Calculated properties

thermal ALD of CuAl on Al/Cu-terminated η2-CuAl(001) (axes b < c < a) from Cu(acac)2, then AlH3(N(CH3)3), doses: 10 Pa for 2 s then 100 Pa for 10 s, with 5 s purges, acac: acetylacetonate by a mean-field microkinetic model on rev-vdW-DF2 (worse than guessing on published processes) (remark: this model missed its lab check; growth from the precursor alone may be false; the precursor already loosens a ligand as it lands; the model has no sink for the precursor's carbon, so any that stays limits growth; saturation is unsure, as dense layers rebuild the surface; by-products leave only because the model's crowding weakens their binding; the cycles deposit an excess of the co-reactant's metal, off the film's composition, with solid Al2O3 favoured; the co-reactant alone keeps depositing its own metal) → net growth per cycle of aluminum at a deposition temperature of 100 °C 380 atoms/nm², net growth per cycle of copper at a deposition temperature of 100 °C 1.4 atoms/nm², net growth per cycle of aluminum at a deposition temperature of 200 °C 82000 atoms/nm², net growth per cycle of copper at a deposition temperature of 200 °C 1.1 atoms/nm², net growth per cycle of aluminum at a deposition temperature of 300 °C 3e+06 atoms/nm², net growth per cycle of copper at a deposition temperature of 300 °C 1.5 atoms/nm²